Q: What does HSE12s give for a (10-10) slab of sodium azide (No. 166) (film thickness 6.3 Å)?
A: The calculated smallest direct gap is 3.679 eV.

Task: estimate the GGA-PBEsol result for a (110)-cut slab of AgAu₂Nb (t ≈ 8 Å, outermost Ag atoms replaced with Li).
Answer: mean distance to the nearest neighbour 2.790 Å, height between the outermost atoms 6.401 Å and distance from a replaced site to the nearest atom of the rest of the film 2.890 Å

Q: What does PBE0 give for a neutral F interstitial in NaLaHf2O6 (Imm2) (30-atom cell)?
A: The calculated gap between filled and empty levels is 3.493 eV, the net spin moment of the cell is 1 μB and the largest spin moment on one atom is 0.535 μB.

Q: What does HSE give for MgCrF6 (R-3) (remark: doubtful)?
A: The calculated widest gap near the Fermi level is 3.096 eV.

Task: estimate the r²SCAN result for an Al dopant on an In site in InNZr₂ MAX phase (substitution level 1/8).
Answer: density of states within about 0.4 eV of the Fermi level 0.383 states/eV per atom

Q: What does DFT-LDA give for a Pb dopant on an In site in cubic elpasolite Cl₆Cs₂InK (substitution level 1/4) (remark: doubtful: it includes the strain energy of another functional's geometry)?
A: The substitution energy is 1.97 eV.

Task: estimate the GGA-PBEsol result for a neutral O monovacancy (next to 2 Zn) in CdO₂Zn (No. 65) (32-atom supercell, elemental reference states).
Answer: formation energy 3.11 eV

Q: What does r²SCAN give for a neutral Cu vacancy in Pt5Cu (Cmmm) (36-atom cell)?
A: The density of states within about 0.4 eV of the Fermi level is 0.995 states/eV per atom.

Q: What does HSE give for a Cd dopant on an Ag site in AgAl₆ (No. 166) (substitution level 1/4)?
A: The substitution energy is 0.42 eV.

Q: What does vdW-DF3-opt1 give for Cl substituting for B in Ta3B2 (P4/mbm) (1 in 12)?
A: The density of states within about 0.4 eV of the Fermi level is 0.268 states/eV per atom.

Task: estimate the r2SCAN+SOC result for a (1 0 0) slab of LaNRhSi (No. 129) (film thickness 5.9 Å).
Answer: density of states within about 0.2 eV of the Fermi level 0.594 states/eV per atom

Task: estimate the DFT-LDA result for a Tl dopant on a Ge site in GST124 (No. 160) (substitution level 1/4) (remark: doubtful: it includes the strain energy of another functional's geometry).
Answer: substitution energy 0.08 eV

Q: What does r²SCAN give for a (1 0 1) slab of Ca₂Rh (No. 140) (film thickness 6.9 Å)?
A: The work function is 3.00 eV.

Q: What does r²SCAN give for a S dopant on an O site (site 4 of 4) in BaO₆PbZr₂ (No. 8) (substitution level 1/18)?
A: The substitution energy is 3.64 eV.

Task: estimate the r2SCAN+D3(BJ) result for a neutral Zn vacancy in Sc2Zn2O5 (P-3m1) (36-atom cell).
Answer: net spin moment of the cell 2 μB and largest spin moment on one atom 0.260 μB

Q: What does r2SCAN+D4 give for a neutral Cd monovacancy in CdMg₂O₈Zn₅ (No. 156) (64 atoms/cell) (remark: doubtful: the moment doesn't fit the electron count, so bands are partly filled on this k-mesh)?
A: The calculated widest gap near the Fermi level is 0.682 eV and the calculated gap between filled and empty levels is 0.000 eV.

Q: What does HSE give for BaO₆PtRu (No. 149) (remark: doubtful: the run may have ended in a false, metastable or unconverged electronic or spin state)?
A: The density of states within about 0.4 eV of the Fermi level is 0.228 states/eV per atom and the spin polarisation near the Fermi level is 96.54 %.

Task: estimate the GGA-PBEsol result for an In dopant on a Ge site in germanium disulfide (No. 122) (substitution level 1/16) (remark: doubtful: the moment doesn't fit the electron count, so bands are partly filled on this k-mesh).
Answer: net spin moment of the cell 0.750 μB and largest spin moment on one atom 0.056 μB

Q: What does MS-PBEl give for Mg₂NiO₃ (No. 164)?
A: The largest spin moment on one atom is 1.649 μB.

Task: estimate the rev-vdW-DF2 result for an isolated sheet of Cl₃INV (No. 2) (2-layer stack).
Answer: ionization potential 6.54 eV

Task: estimate the GGA-PBEsol result for CoH₆Rb₃ (No. 225).
Answer: volume 14.9 Å³ per atom

Task: estimate the DFT-LDA result for a (110)-cut slab of Ir₈V (≈11-Å-thick layer, film plane {100} in the underlying cubic frame).
Answer: work function 5.65 eV

Task: estimate the r²SCAN result for uranium borocarbide (No. 63).
Answer: density of states within about 0.2 eV of the Fermi level 1.109 states/eV per atom

Task: estimate the vdW-DF2 result for an Au dopant on a Pt site in PtSiTi (No. 186) (substitution level 1/12).
Answer: density of states within about 0.4 eV of the Fermi level 0.596 states/eV per atom